r2SCAN+rVV10 predicts that a surface Zn atom (bonded to 3 O, and to N of the adsorbate; 1.6 Å below the adsorbate-free surface's top heavy atom) beside reacted ZrCp(NMe2)3 (split into C9H17N2Zr (on O and Zn) and C2H6N (on Ga)) on bare amorphous InGaZnO4 substrate (surface coverage 0.86 nm⁻²) (remark: one small patch, and a learned potential made the glass; other products may be lower) has a smallest bond length d(Zn–O) of 1.93 Å, a d_max(Zn–O) of 2.01 Å and a substrate–adsorbate bond distance d(Zn–N) of 2.07 Å.

r2SCAN+rVV10 gives a surface Zn atom (bonded to 3 O, and to S of the adsorbate; 1.1 Å below the adsorbate-free surface's top heavy atom) beside reacted H2S (split into SH (on Zn) and H (on O)) on hydroxylated (0001) surface of wurtzite ZnO with 5.6 bridging OH groups per nm² (surface coverage 0.92 nm⁻²) (remark: the slab has an unscreened polarization field; other products may be lower) a smallest bond length d(Zn–O) of 2.00 Å, a d_max(Zn–O) of 2.02 Å and a substrate–adsorbate bond distance d(Zn–S) of 2.30 Å.